A neutral V_Ge center (site 2 of 4) in Ge2Si (space group C2) (24-atom supercell, Si-rich conditions) was studied in HSE06 (remark: doubtful: it includes the strain energy of another functional's geometry), where its formation energy equals 2.88 eV. A neutral V_U center in UMn4P2 (space group P4_2/mnm) (pure-element reservoirs, 28-atom supercell) was studied in PBEsol (remark: doubtful), where its formation energy equals 3.08 eV. Within SG4, a neutral V_P center (site 4 of 6) in ordered GaP0.75As0.25 (space group Pm) (pure-element reservoirs, 32-atom supercell) (remark: doubtful: it includes the strain energy of another functional's geometry) is found to have a formation energy of 3.12 eV. Within PBEsol, a neutral V_Pt center in YPtPdIn (space group P-3m1) (pure-element reservoirs, 32-atom supercell) is found to have a formation energy of 1.81 eV.